Simulation summary

Compound	Space group	Case	Functional	Remark	Result
monoclinic ZnInAlSe2S2	#5	-	MS1	-	energy of mixing ΔE_mix (reference states: ZnInAlS4 and ZnInAlSe4, both in space group I-4) 4.382 meV atom⁻¹
tetragonal SrYSi4	#119	on the lattice of SrYAl4	PET-OMat-S (machine-learned potential)	without LO-TO splitting	highest optical phonon frequency at Γ 374 cm^-1
inverse Heusler Mn2CoSi	-	-	OFR2	doubtful	V/N 10.7 Å³ per atom
orthorhombic Pd3Al	#71	-	r2SCAN+rVV10	-	V/N 14.4 Å³ per atom